## Rb2Zn3O4 (C2/c)
r2SCAN + SOC results
valence spin splitting: 0.00 meV
valence spin splitting coefficient α: 0.00 eV Å
conduction spin splitting: 0.00 meV
conduction spin splitting coefficient α: 0.00 eV Å

## Br4 Sr1 Zn1 (I4_1/a, No. 88)
r2SCAN+rVV10 results
calculated least direct gap: 4.04 eV

## Br3 Hg1 Tl1 (P2_1/m, No. 11)
r2SCAN+rVV10 shifted to the HSE06 gap results
refractive index at long wavelengths: 2.16
electronic permittivity: 4.66
refractive index at 589 nm: 2.28
birefringence at long wavelengths: 0.207
birefringence at 589 nm: 0.232
Abbe number: 12

## Mo3 Ni1 Ti4 (Pmmm, No. 47)
r²SCAN results
nearest neighbours (Ti–Mo): 2.63 Å
nearest neighbours (Ti–Ni): 2.63 Å

## Ca2 Cs3 F7 (I4/mmm, No. 139)
HSE06 results
calculated band gap: 8.35 eV

## Ti11Ir4Ga9 (Cmmm)
r²SCAN results
mean Bader charge (Ti): 1.23 e
mean Bader charge (Ir): -1.83 e
mean Bader charge (Ga): -0.68 e

## B6 Np1 (Pm-3m, No. 221)
r²SCAN results
colour CIELAB (L*): 70
colour CIELAB (a*): 2
colour CIELAB (b*): 14
colour CIELAB (C*): 14

## Sr4IrZn3 (Pmm2)
r²SCAN results
shear modulus: 14.6 GPa
Young's modulus: 37.9 GPa
Poisson ratio: 0.30
density: 5.19 g/cm³
hydrostatic bulk modulus: 30.6 GPa
universal anisotropy index: 1.2